DFT results

crystal	symmetry	system	measured	functional	result
PdSeS	P21/c	-	-	GGA-PBEsol	length of lattice vector a 5.609 angstrom; unit-cell parameter b 5.700 angstrom; mass density 6.111 g/cm3; mean nearest-neighbour (NN) spacing 2.283 angstrom; conventional unit-cell parameter β 91.27 degrees; minimum nearest-neighbour distance 2.113 angstrom
TiRuO4	Cmmm	(010) surface plane, d_slab = 13.2 Å	-	r²SCAN	total magnetic moment per atom 0.3 μB/atom
CoS2	Pa-3	(001) surface, 8.1 Å film	-	GGA-PBEsol	average DOS within approximately ±0.2 eV of the Fermi level 0.495 states/eV per atom; maximum site-projected spin moment 0.000 μB
ZrTi2NbB8	Cmmm	-	-	PET-OMat-S (machine-learned potential)	bulk elastic modulus 246 GPa
ordered MoS0.5Se1.5	Cm	freestanding sheet, 3 ML	-	optB88-vdW	calculated minimum direct energy gap 0.934 eV
BC8 C	-	substitutional Ga dopant, sublattice concentration 1/32	-	GGA-PBEsol	total spin magnetic moment of the cell 0.913 μB; maximum site-projected spin moment 0.258 μB
GaB2AsSb2	P3m1	-	-	GGA-PBE	length of lattice vector a 3.799 angstrom; c-axis length 9.680 angstrom
cubic ZnS	-	(110) surface plane, d_slab = 3.8 Å	bulk ZnS (sphalerite, F-43m): band gap 3.6 eV (at Γ)	HSE06@PBE	calculated energy band gap 4.0 eV